Within PET-MAD-S 1.6+D3(BJ) (machine-learned potential), SnSi$_6$C$_7$ (R3m, rhombohedral) (under uniaxial strain of -1.5% in the [0001] direction) is found to have a V/N of 10.9 Å³ per atom.